Calculated properties

| formula | system | functional | remark | harmonic normal-mode frequency [cm^-1] |
|---|---|---|---|---|
| H-covered Si(001)-2×1 | band of the wag of GeH2 bonded to two Si (mixed with the twist of GeH2 bonded to two Si; one mode per cell) at the reacting site before the step H* + H* → H2(g) (with one atom from each of two neighbouring top atoms that aren't dimerised (SiH-H and GeH-H); each site atom also has an outer H), 2.4 nm² cell | PBEsol | - | 562 |
| amorphous SiO<sub>2</sub> with 4.1 OH/nm² | band of the bend of OH bonded to Si (the highest in wavenumber of 3 such; one mode per cell) at the reacting site before the step O-H* + Si(nPr)(OMe)3 → O-Si(nPr)(OMe)2* + MeOH, in-plane cell area of 1.5 nm² | PBEsol | such values missed their lab check in r2SCAN+rVV10; one small patch, and a learned potential made the glass | 1151 |